V₄MoSb₄ [I4/m], (2 1 0) surface plane, terminated by VSb (out of V₄MoSb₂) over Sb, V₃MoSb (out of V₄MoSb₂) and Sb / r2SCAN meta-GGA / surface energy: 0.65 J/m²
Y₁₀Sn₃Sb₃ [P6̄2m], (101̄1) surface plane, terminated by half a plane of YSn over Y / r2SCAN meta-GGA / surface energy: 1.12 J/m²
YOF [P2₁/c], self-localized hole / r2SCAN meta-GGA / trapping energy: 0.79 eV / level above valence band: 2.05 eV / distortion energy: 1.26 eV
Ca₂Al₂O₅ [Fmmm], Cl_O center, crystallographic site 16n, (x, y, z) = (0.22, 0, 0.11) / r2SCAN with HSE06 band edges (remark: further charges may be stable) / transition level above valence band (+1/-1): 4.79 eV / transition level below conduction band (+1/-1): 0.37 eV
AgPb₄O₄Cl [P4/n], (1 1 0) surface plane, terminated by Pb over O, from the bulk band edges / r2SCAN+rVV10 / ionization potential: 4.91 eV
AlSiO₃ [P3̄1m], N_O center, at the chemical potential limit most favorable to the defect / r2SCAN with HSE06 band edges / formation energy with Fermi level in mid gap: 1.61 eV
HgCdS₂ [Pna2₁], (0 1 0) surface plane, terminated by HgCdS₂ over HgCdS₂, from the bulk band edges / HSE06 hybrid DFT / electron affinity: 4.89 eV
Ba₂YInTe₅ [Cmc2₁], (1 0 0) surface plane, terminated by half a plane of Ba₂YInTe₅ over Ba₂YInTe₅ / r2SCAN+rVV10 / calculated gap at face: 1.06 eV
BN [F4̄3m], Mg_B-V_B complex / r2SCAN meta-GGA (remark: Mg_B–v_B(+1) can rearrange into a lower defect; the host may rearrange around Mg_B–v_B(+1); Mg_B–v_B can rearrange into a lower defect) / binding energy (positive if they attract) (Mg_B(0) + v_B(+1) → Mg_B–v_B(+1)): 0.90 eV
MgSn(BO3)2 [R-3], (01-12) surface, ending in half a plane of O over half a plane of B2O2, half a plane of O and MgSn, from the bulk band edges / r2SCAN meta-GGA / electron affinity: 3.92 eV
4H-SiC [P63mc], O on C's site next to P on Si's site / r2SCAN meta-GGA / binding energy (positive if they attract) (O_C(+2) + P_Si(+1) → O_C–P_Si(+3)): -1.57 eV / binding energy (positive if they attract) (O_C(+1) + P_Si(+1) → O_C–P_Si(+2)): 0.22 eV / binding energy (positive if they attract) (O_C(0) + P_Si(+1) → O_C–P_Si(+1)): 1.57 eV
Ge₅Se₆ [C2/m], (1 3 1) surface plane, terminated by Ge₅Se₆ over Ge₅Se₆ / r2SCAN meta-GGA / tensile surface stress averaged over directions: -0.2 N/m
stannite Cu₂ZnSiS₄ [I4̄2m], F_S center, at the chemical potential limit most favorable to the defect / r2SCAN with HSE06 band edges / formation energy with Fermi level in mid gap: 1.81 eV
Ba₃P₄ [Fdd2], (1 1 0) surface plane, terminated by P over Ba / r2SCAN+rVV10 / outer atoms move out from slab middle (P): -0.04 Å
CdSiAsP [Cc], As on Si's site / r2SCAN with HSE06 band edges / emission width at 300 K (hole capture at charge 0): 0.23 eV
Sc4GeAs2Se [P2/m], (001) surface, ending in half a plane of AsSe over 2 Sc / r2SCAN meta-GGA / tensile surface stress averaged over directions: -0.6 N/m